PET-OMat-S (machine-learned potential) predicts that Ti3Co2NiSi3 (space group Amm2) (+1.5% uniaxial strain along [100]) has a V/N of 13.1 Å³ per atom.
PBE+U predicts that Ag4OS (space group P-43m, cubic) has a V/N of 22.3 Å³ per atom.
r2SCAN predicts that CaPbC2O6 (space group R-3, rhombohedral) has a ΔHf of -2.00 eV per atom.
PET-OMAD-S (machine-learned potential) predicts that intermetallic GaAl (space group Pm-3m, cubic) has a V/N of 17.1 Å³ per atom.